Calculations on the reaction O-H* + Si2Cl6 → O-SiCl3* + SiHCl3 on amorphous SiO2 with 4.1 OH per nm² (1.45 nm² cell) with optB88-vdW//r2SCAN+rVV10 (remark: r2SCAN+rVV10 missed its lab check on barriers; a lower path may exist; one patch of a glass that a learned potential made; the slab has a lower form) yield a transition-state energy relative to the adsorbed state of 1.74 eV and a saddle-point energy relative to the isolated reactants of 0.72 eV.

With harmonic transition-state theory on rev-vdW-DF2, we obtain for the reaction C2H4* → CH2CH* + H* on Rh(111) precovered with 4.0 C per nm² (1.01 nm² cell) (remark: this method missed its lab check on clean surfaces' barriers) a log10 of the forward rate coefficient in s⁻¹ at 200 °C of 7.7, a log10 of the forward rate coefficient in s⁻¹ at 300 °C of 8.5, a log10 of the forward rate coefficient in s⁻¹ at 400 °C of 9.1 and a 300 °C reverse rate constant per site at unit coverages, log10(k/s⁻¹) of 9.4.

With LAK on r2SCAN geometries, we obtain for a Ga atom (bonded to 5 O at 1.85 to 2.12 Å) in InGaZnO₄ in the amorphous state (defect-free, quenched sample 3) (remark: such values missed their lab check; a learned potential made the glass) a C_Q(⁷¹Ga) of 16.8 MHz.

Calculations on randomly distributed H interstitials in Ir (Fm-3m) (5.8 per 100 lattice sites, atoms at rest, averaged over directions) with LDA + Kubo-Greenwood on PBEsol geometries (remark: not checked against measurements; the extrapolation to zero broadening is over 20% unsure; spin-orbit coupling, which is left out, would probably raise it) yield a residual (zero-temperature) resistivity of 1.3 micro-ohm cm and a residual resistivity per unit defect concentration of 0.23 μΩ cm per % of sites.

Calculations on gaseous TiI4 (10 Pa in 100 Pa of N2) with ωB97M(2)//PBE0-D3(BJ) (remark: not checked against measurements) yield a log₁₀ of the equilibrium monomer fraction on a formula-unit basis at 100 °C of 0.0, a log₁₀ of the equilibrium monomer fraction on a formula-unit basis at 200 °C of 0.0, a log₁₀ of the equilibrium monomer fraction on a formula-unit basis at 300 °C of 0.0 and a log₁₀ of the equilibrium monomer fraction on a formula-unit basis at 400 °C of 0.0.

With LAK on r2SCAN geometries, we obtain for an O atom (bonded to 1 Ga and 2 Zn at 1.81 to 1.92 Å) in amorphous In-Ga-Zn oxide (In:Ga:Zn = 1:3:2) (defect-free, quenched sample 5) (remark: such values missed their lab check; a learned potential made the glass) a nuclear quadrupole coupling constant C_Q of ¹⁷O of 3.53 MHz.

With ωB97M-V//ωB97X-D3(BJ), we obtain for the unimolecular decomposition SiCl₂Br₂⁻ → Cl⁻ + SiClBr₂ in vacuum (remark: not checked against measurements) an E_diss at 0 K of 2.10 eV.

With RPBE//rev-vdW-DF2, we obtain for Ni(dmap) adsorbed on Ni/Si-terminated NiSi(111) (dmap: 1-dimethylamino-2-propoxide) (remark: the same calculation in rev-vdW-DF2 missed its lab check) a formation energy relative to Ni(s), CH₄(g), H₂O(g), NH₃(g) and H₂(g) of 3.90 eV.